First-principles data

DFT (r2SCAN) run on InGaZnO4:Ti (R3m) at a doping concentration of 4.9×10²⁰ cm⁻³ (4% of Ga replaced), layered Ga/Zn ordering, periodically repeated neutral impurities, r2SCAN lattice of the pure host crystal, spin-orbit coupling not included (remark: not checked against measurements) finished: free-electron count per dopant = 1
HSE06 on r²SCAN geometries run on 4H-SiC (P63mc) with a substitutional Sb concentration of 1.0×10²¹/cm³ (2.08% of Si lattice sites), ordered array of neutral impurities on hexagonal (h) sites, 4 nearest-neighbor C, pure host's r2SCAN lattice, local symmetry 3m, spin-orbit coupling neglected (remark: not checked against measurements; another form is close in energy, and other methods may prefer it) finished: free-electron count per dopant = 1
LAK on r²SCAN geometries run on InGaZnO4 (R3m) containing 1.4×10²¹ cm⁻³ of Hf_Zn defects (11.1% of Zn sites), layered Ga/Zn ordering, periodically repeated neutral impurities, r2SCAN lattice of the pure host crystal, spin-orbit coupling not included (remark: not checked against measurements) finished: free-electron count per dopant = 2
DFT (r2SCAN) run on InGaZnO4:Si (R3m) at a doping concentration of 4.9×10²⁰ cm⁻³ (4% of In replaced), layered Ga/Zn ordering, periodically repeated neutral impurities, r2SCAN lattice of the pure host crystal, spin-orbit coupling not included (remark: not checked against measurements) finished: free-electron count per dopant = 1
DFT (r2SCAN) run on Si3Ge (P-4m2) doped with tellurium to 7.5×10²⁰ cm⁻³ (2.08% of the silicon sites), ordered alloy, periodic array of neutral dopants, site beside 2 Si and 2 Ge, at the undoped r2SCAN lattice, site symmetry mm2, no spin-orbit coupling (remark: not checked against measurements; another form is close in energy, and other methods may prefer it) finished: free-electron count per dopant = 2
LAK on r²SCAN geometries run on InGaZnO4 (R3m) containing 3.1×10²¹ cm⁻³ of Hf_Ga defects (25% of Ga sites), layered Ga/Zn ordering, periodically repeated neutral impurities, r2SCAN lattice of the pure host crystal, spin-orbit coupling not included (remark: not checked against measurements) finished: free-electron count per dopant = 1
LAK on r²SCAN geometries run on β polymorph of Ga2O3 (C2/m) with 6.3×10²⁰ germanium atoms per cm³ in place of 1.67% of its gallium atoms, neutral dopant in a periodic supercell, site coordinated by 4 O, undoped r2SCAN lattice parameters, C_s site symmetry, without SOC (remark: not checked against measurements; another form is close in energy, and other methods may prefer it) finished: free-electron count per dopant = 1
r²SCAN on r²SCAN+rVV10 geometries run on chlorine-doped 2H-MoSe2 (P63/mmc) at a doping level of 6.7×10²⁰ atoms/cm³ (2.08% Se-site substitution), bulk layered structure, periodically repeated neutral impurities, r2SCAN+rVV10 lattice of the pure host, spin-orbit coupling not included (remark: not checked against measurements; one dopant per cell can't show mixed charge states) finished: free-electron count per dopant = 1
DFT (r2SCAN) run on InAs (F-43m) with Se on 1.56% of the As sites (2.8×10²⁰ cm⁻³), periodic array of neutral dopants, at the undoped r2SCAN+rVV10 lattice, no spin-orbit coupling (remark: not checked against measurements) finished: free-electron count per dopant = 1
LAK on r²SCAN geometries run on 3C-SiC (F-43m) with Bi on 0.926% of the C sites (4.5×10²⁰ cm⁻³), periodic array of neutral dopants, at the undoped r2SCAN lattice, no spin-orbit coupling (remark: not checked against measurements) finished: free-electron count per dopant = 1
HSE06 on r²SCAN geometries run on heavily doped GaAs (F-43m) with 3.7% substitution of As by S ([S] = 8.1×10²⁰ cm⁻³), neutral dopants arranged periodically, fixed undoped r2SCAN cell, without spin-orbit interaction (remark: not checked against measurements) finished: free-electron count per dopant = 1, calculated E_g (undoped host) = 1.318 eV
LAK on r²SCAN geometries run on 4H-SiC (P63mc) with a substitutional Sb concentration of 3.0×10²¹/cm³ (6.25% of Si lattice sites), neutral dopants periodically arranged on quasi-cubic sites (4 C neighbors, symmetry 3m), undoped lattice constants from r2SCAN, SOC omitted (remark: not checked against measurements; another form is close in energy, and other methods may prefer it) finished: free-electron count per dopant = 1